When Zr3ZnN (Pm-3m, #221) is calculated with DFT (r2SCAN), the Zr-site V_zz is -16.1 ×10²¹ V/m², the EFG asymmetry parameter η at the Zr site is 0.00, the absolute value of the nuclear quadrupole coupling constant of zirconium is 68.4 MHz, the highest pure quadrupole resonance frequency of zirconium is 20.5 MHz, the Zn-site V_zz is 0.00 ×10²¹ V/m² and the N-site V_zz is 0.00 ×10²¹ V/m².
When Ca2Y2Zn3 (R-3m, #166) is calculated with DFT (r2SCAN), the Ca-site V_zz is -1.23 ×10²¹ V/m², the EFG asymmetry parameter η at the Ca site is 0.00, the absolute value of the nuclear quadrupole coupling constant of calcium is 1.21 MHz, the highest pure quadrupole resonance frequency of calcium is 0.260 MHz, the Y-site V_zz is 3.44 ×10²¹ V/m² and the EFG asymmetry parameter η at the Y site is 0.00.
We ran r2SCAN+rVV10 on Ba4In2Te2Se5 (P4/mbm, #127) and found that its In-site V_zz is -2.80 ×10²¹ V/m², its EFG asymmetry parameter η at the In site is 0.94, its absolute value of the nuclear quadrupole coupling constant of indium is 52.2 MHz, its highest pure quadrupole resonance frequency of indium is 8.04 MHz, its Te-site V_zz is -30.5 ×10²¹ V/m² and its EFG asymmetry parameter η at the Te site is 0.09.
We ran DFT (r2SCAN) on YScZr2Sb2 (I4mm, #107) and found that its Y-site V_zz is -4.50 ×10²¹ V/m², its EFG asymmetry parameter η at the Y site is 0.00, its Sc-site V_zz is -2.48 ×10²¹ V/m², its EFG asymmetry parameter η at the Sc site is 0.00, its absolute value of the nuclear quadrupole coupling constant of scandium is 13.2 MHz and its highest pure quadrupole resonance frequency of scandium is 2.83 MHz.
When Sc5HfAg4 (P4/mmm) is calculated with DFT (r2SCAN), the Hf-site V_zz is 11.0 ×10²¹ V/m², the EFG asymmetry parameter η at the Hf site is 0.00, the absolute value of the nuclear quadrupole coupling constant of hafnium is 900 MHz and the highest pure quadrupole resonance frequency of hafnium is 193 MHz.
When Ba2Pb(OH)6 (R-3) is calculated with r2SCAN+rVV10, the Ba-site V_zz is 8.34 ×10²¹ V/m², the EFG asymmetry parameter η at the Ba site is 0.00, the absolute value of the nuclear quadrupole coupling constant of barium is 47.6 MHz, the highest pure quadrupole resonance frequency of barium is 23.8 MHz, the Pb-site V_zz is 7.64 ×10²¹ V/m² and the EFG asymmetry parameter η at the Pb site is 0.00.
We ran DFT (r2SCAN) on PdAl2 (I4/mmm) and found that its Pd-site V_zz is -4.27 ×10²¹ V/m², its EFG asymmetry parameter η at the Pd site is 0.00, its absolute value of the nuclear quadrupole coupling constant of palladium is 68.1 MHz, its highest pure quadrupole resonance frequency of palladium is 20.4 MHz, its Al-site V_zz is -1.62 ×10²¹ V/m² and its EFG asymmetry parameter η at the Al site is 0.00.
When Fe3Ti(PO4)6 (R3) is calculated with r2SCAN+U, the Ti-site V_zz is 0.32 ×10²¹ V/m², the EFG asymmetry parameter η at the Ti site is 0.00, the absolute value of the nuclear quadrupole coupling constant of titanium is 1.92 MHz and the highest pure quadrupole resonance frequency of titanium is 0.412 MHz.
When TlIn2AlF6 (P-1, #2) is calculated with DFT (r2SCAN), the Tl-site V_zz is -11.3 ×10²¹ V/m², the EFG asymmetry parameter η at the Tl site is 0.09, the In-site V_zz is -5.99 ×10²¹ V/m², the EFG asymmetry parameter η at the In site is 0.73, the absolute value of the nuclear quadrupole coupling constant of indium is 112 MHz and the highest pure quadrupole resonance frequency of indium is 17.8 MHz.
When Ca3Cu4Ga2 (C2/m, #12) is calculated with DFT (r2SCAN), the Ga-site V_zz is 6.13 ×10²¹ V/m², the EFG asymmetry parameter η at the Ga site is 0.49, the absolute value of the nuclear quadrupole coupling constant of gallium is 25.3 MHz and the highest pure quadrupole resonance frequency of gallium is 13.2 MHz.
When La3BC3 (Cmcm, #63) is calculated with DFT (r2SCAN), the B-site V_zz is -3.17 ×10²¹ V/m², the EFG asymmetry parameter η at the B site is 0.07, the absolute value of the nuclear quadrupole coupling constant of boron is 3.11 MHz and the highest pure quadrupole resonance frequency of boron is 1.56 MHz.
When Fe4Ni5 (Immm, #71) is calculated with DFT (r2SCAN), the Fe-site V_zz is 0.91 ×10²¹ V/m² and the EFG asymmetry parameter η at the Fe site is 0.51.